{"compound": "cubic ScNi2In", "space_group": "Fm-3m, #225", "method": "r2SCAN+rVV10", "mean density of states in a window of roughly ±0.4 eV centred on E_F [states/eV per atom]": 0.636}
{"compound": "Pt3Cu", "space_group": "Cmmm", "system": "neutral Cu-on-Pt antisite (next to 2 Cu and 10 Pt), 32-atom cell", "method": "r2SCAN", "mean density of states in a window of roughly ±0.4 eV centred on E_F [states/eV per atom]": 0.871}
{"compound": "Ni5Si", "space_group": "Pmmn", "system": "neutral B interstitial, 24-atom cell", "method": "PBEsol", "mean density of states in a window of roughly ±0.4 eV centred on E_F [states/eV per atom]": 0.991, "total spin magnetic moment of the cell [Bohr magnetons]": 0.000, "maximum local spin moment [Bohr magnetons]": 0.000}
{"compound": "YFe4Ni8", "space_group": "C2/m", "system": "neutral Ni vacancy (14-fold site), 26-atom cell", "method": "HSE06", "mean density of states in a window of roughly ±0.4 eV centred on E_F [states/eV per atom]": 0.255, "spin polarisation of the electronic states near the Fermi level [%]": -7.62, "total spin magnetic moment of the cell [Bohr magnetons]": 34.8, "maximum local spin moment [Bohr magnetons]": 3.290}
{"compound": "Pt3O4", "space_group": "Pm-3n", "method": "PBEsol", "mean density of states in a window of roughly ±0.4 eV centred on E_F [states/eV per atom]": 0.670}
{"compound": "Nb3VRh4In2", "space_group": "Amm2", "method": "HISS", "remark": "doubtful: the average over energy may be far from the value at the Fermi level itself, and can even change the other way", "mean density of states in a window of roughly ±0.4 eV centred on E_F [states/eV per atom]": 0.385}
{"compound": "BaPtBiO6", "space_group": "P312", "system": "F substituting for O, 1 in 18", "method": "r2SCAN", "mean density of states in a window of roughly ±0.4 eV centred on E_F [states/eV per atom]": 0.573}
{"compound": "alpha-Sn", "space_group": "Fd-3m", "system": "Rh substituting for Sn, 1 in 32", "method": "PBEsol", "mean density of states in a window of roughly ±0.4 eV centred on E_F [states/eV per atom]": 0.245}
{"compound": "Pt9Pd2Au", "space_group": "P4/mmm", "method": "PBEsol", "mean density of states in a window of roughly ±0.4 eV centred on E_F [states/eV per atom]": 1.428}
{"compound": "monoclinic TaZn2Al5", "space_group": "C2/m, #12", "system": "Hf_Ta center, 1 in 4", "method": "r2SCAN", "mean density of states in a window of roughly ±0.4 eV centred on E_F [states/eV per atom]": 0.339}
{"compound": "monoclinic GeSi6C6Sn", "space_group": "Cm, #8", "system": "neutral V_Si center (site 5 of 6), 28-atom cell", "method": "PBEsol", "mean density of states in a window of roughly ±0.4 eV centred on E_F [states/eV per atom]": 0.063}
{"compound": "trigonal Nb3Si5C8", "space_group": "P3m1, #156", "system": "Ta_Nb center (site 3 of 3), 16.7% Ta", "method": "LDA", "mean density of states in a window of roughly ±0.4 eV centred on E_F [states/eV per atom]": 0.342}